compound	symmetry	case	method	remark	result
α-Al2O3	-	iron interstitial, charge +1, spin 3/2, about Ci symmetry, nucleus: Al with 6 O at 1.84 to 1.98 Å, 3.69 Å from the atom with the most spin, mean of 2 alike	HSE06	the isotropic part lacks core polarization	smallest-magnitude principal value of the ²⁷Al hyperfine tensor 0.55 MHz; principal ²⁷Al hyperfine coupling of second-largest magnitude 0.69 MHz; ²⁷Al principal hyperfine constant Aii (largest in magnitude) 1.92 MHz
reactant complex of the gas-phase ligand exchange CuCl + SiH3N(CH3)2 → Cu(N(CH3)2) + SiH3Cl	-	singlet state	ωB97M-V//ωB97X-D3(BJ)	not checked against measurements	enthalpy relative to the separated reactants at 298 K -150.6 kJ/mol
CH3C adsorbate layer on the N termination of ε-TaN(10-11)	-	1.12 nm² surface supercell	rev-vdW-DF2	not checked against measurements; the surface itself rearranges; at best metastable in rev-vdW-DF2; lies above a mixture of thinner and denser layers in rev-vdW-DF2	mean formation energy per adsorbate at 8.9 per nm², against CH4(g) and H2(g) 2.21 eV
Co	P63/mmc	H trapped at a vacancy, FM	r2SCAN on rescaled RPBE geometries	not checked against measurements; this functional tends to overestimate metals' moments	log10 of the vacancy-to-host-atom ratio at which half of the hydrogen is trapped at 100 °C -3.9; log10 of the vacancy-to-host-atom ratio at which half of the hydrogen is trapped at 400 °C -2.6; log10 of the vacancy-to-host-atom ratio at which half of the hydrogen is trapped at 800 °C -2.0
a-InGaZnO4 at a low density of 4.75 g/cm³	-	O atom (bonded to 1 In, 1 Ga and 2 Zn; 3.36 Å from the defect) at an O vacancy holding two H (charge +2; as one H on metal and a hydroxyl; the missing O was bonded to 1 Ga and 2 Zn; nearest metals Ga at 1.8 Å, Zn at 2.5 Å, Zn at 2.8 Å, In at 3.1 Å and Ga at 3.7 Å)	HSE06 on r2SCAN geometries	such values missed their lab check; a learned potential made the glass	NQCC C_Q for ¹⁷O 3.09 MHz
dissociative electron ionisation of isolated C2HCl3 (products: CCl2, CHCl⁺, 2 e⁻)	-	parent molecule: trichloroethylene	ωB97M-V//ωB97X-D3(BJ)	-	0 K thermochemical limit for the reaction 14.83 eV
gas-phase CFI⁺ production via e⁻ + C2F3I → CFI⁺ + CF2 + 2e⁻	-	parent molecule: trifluoroiodoethylene	ωB97M-V//ωB97X-D3(BJ)	-	0 K thermochemical limit for the reaction 13.02 eV
a Si dangling bond (backed by two Ge and one Si) near the interface of HfO2/SiO2 on Si0.75Ge0.25(001) strained to Si	-	0.6 Å into the Si0.75Ge0.25 from interface 4, the lower (001) face of Si0.75Ge0.25 against SiO2, total charge +1, reaction: Si-H → bare Si + H in a nearby bond	HSE06 + transition-state theory with a kT/h prefactor	one path at one site in one model; this method missed its lab check	log10 of the reverse-reaction rate per second with zero-point vibrational energy correction, 125 °C 4.5; log10 of the reverse-reaction rate per second with zero-point vibrational energy correction, 400 °C 8.2